WC run on ordered Sn0.5Ge2Si0.5N4 (F-43m), Si_Ge⁰ center, 28-atom simulation cell, with respect to the elemental phases (remark: doubtful: it includes the strain energy of another functional's geometry) finished: defect formation energy = -2.65 eV
HSE06 run on Al2As2Cs2O9 (P-1), P_As center, site fraction 1/8 finished: lattice constant a = 5.057 Å, lattice constant b = 7.276 Å, lattice constant c = 8.340 Å, mean distance from the doped site to its 4 nearest neighbours = 1.539 Å, change in volume per atom = -0.695 %
r²SCAN run on Cu4Hf3Si4 (C2/m), V_Si⁰ center (9-fold site), supercell of 33 atoms finished: mean outward shift of the defect site's first shell of neighbours = -0.052 Å, largest shift of a host atom = 0.093 Å
r2SCAN+SOC run on Ca3Pd9B2Ge (P-3m1) finished: density of states within about 0.4 eV of the Fermi level = 0.324 states/eV per atom
HSE06+D3(BJ) run on GeTe4Ti (Cmc2_1), Se_Te center (site 4 of 4), site fraction 1/24 finished: calculated widest gap near the Fermi level = 0.605 eV, calculated gap between filled and empty levels = 0.605 eV
PET-OMat-S (machine-learned potential) run on rock-salt CZr (Fm-3m), Mn_Zr center, site fraction 1/16 finished: substitution energy = 3.96 eV
GGA-PBEsol run on V4InGaC2 (P-6m2) finished: bulk modulus = 180 GPa
GGA-PBEsol run on AuBa2Se (Cmcm) finished: bulk modulus = 32 GPa